Q: What does r²SCAN with HSE06 band edges give for a phosphorus atom occupying a germanium lattice site in zinc blende GeSi in #216 (growth conditions most conducive to defect formation) (remark: further charges may be stable)?
A: The formation energy with Fermi level in mid gap is 0.61 eV.

Q: What does r²SCAN with HSE06 band edges give for interstitial hydrogen in Ga2BaGe2O8 in #14 (growth conditions most conducive to defect formation)?
A: The formation energy with Fermi level in mid gap is 0.24 eV.

Task: estimate the r²SCAN with HSE06 band edges result for a nitrogen atom occupying a selenium lattice site in skutterudite Rh2Ge3Se3 (18f (0.05, 0.6, 0.6), growth conditions giving the lowest defect formation energy).
Answer: formation energy with Fermi level in mid gap 2.95 eV

Task: estimate the r²SCAN with HSE06 band edges result for a nitrogen vacancy in Hf2N2Se in #194 (growth conditions most conducive to defect formation) (remark: further charges may be stable).
Answer: formation energy with Fermi level in mid gap 0.11 eV

Q: What does r²SCAN+rVV10 with HSE06 band edges give for As on Se's site in Hg2P2Se6 in C2/c (site 8f at 0.13 0.2 0.61, in the growth that favours it most)?
A: The formation energy with Fermi level in mid gap is 0.67 eV.

Q: What does r²SCAN+rVV10 with HSE06 band edges give for an iodine atom occupying a tellurium lattice site in NaCl-type BaTe (growth conditions most conducive to defect formation)?
A: The formation energy with Fermi level in mid gap is -0.99 eV.

Q: What does r²SCAN+rVV10 with HSE06 band edges give for Mg on Al's site in AgCd2AlTe4 in I-42m (in the growth that favours it most)?
A: The formation energy with Fermi level in mid gap is 0.23 eV.

Q: What does r²SCAN with HSE06 band edges give for a germanium vacancy in RhGeTe in #61 (growth conditions most conducive to defect formation)?
A: The formation energy with Fermi level in mid gap is 2.40 eV.

Q: What does r²SCAN with HSE06 band edges give for an aluminum antisite on the silicon site in Al2CaSiO6 in #9 (growth conditions most conducive to defect formation) (remark: further charges may be stable)?
A: The formation energy with Fermi level in mid gap is -1.32 eV.

Task: estimate the r²SCAN with HSE06 band edges result for a dysprosium antisite on the strontium site in NbDySr2O6 in #14 (growth conditions most conducive to defect formation) (remark: further charges may be stable).
Answer: formation energy with Fermi level in mid gap -0.93 eV

Q: What does r²SCAN with HSE06 band edges give for interstitial carbon in α-Si3N4 (growth conditions most conducive to defect formation)?
A: The formation energy with Fermi level in mid gap is 6.49 eV.

Q: What does r²SCAN+rVV10 with HSE06 band edges give for an indium vacancy in In2ZnSe2S2 in #1 (Wyckoff site 1a, (x, y, z) = (0.5, 0.49, 0.0), atomic chemical potentials minimizing the defect formation energy)?
A: The formation energy with Fermi level in mid gap is 2.77 eV.

Task: estimate the r²SCAN with HSE06 band edges result for an oxygen atom occupying a fluorine lattice site in K2GeF6 in #164 (growth conditions most conducive to defect formation).
Answer: formation energy with Fermi level in mid gap 1.75 eV

Task: estimate the r²SCAN+rVV10 with HSE06 band edges result for a niobium atom occupying a hafnium lattice site in HfBa2Se2S2 in #139 (growth conditions most conducive to defect formation) (remark: further charges may be stable).
Answer: formation energy with Fermi level in mid gap 0.02 eV

Q: What does r²SCAN with HSE06 band edges give for an oxygen vacancy in huntite-type YAl3B4O12 (18f (0.03, 0.82, 0.19), growth conditions giving the lowest defect formation energy) (remark: further charges may be stable)?
A: The formation energy with Fermi level in mid gap is 1.80 eV.

Q: What does r²SCAN with HSE06 band edges give for a magnesium atom occupying an aluminum lattice site in Al7ScN8 in #8 (Wyckoff site 2a, (x, y, z) = (0.51, 0, 0.01), atomic chemical potentials minimizing the defect formation energy) (remark: further charges may be stable)?
A: The formation energy with Fermi level in mid gap is 0.28 eV.